GGA-PBE predicts that Y₃AlN₄ (R3̄m, No. 166) has a calculated VBM–CBM gap of 0.39 eV.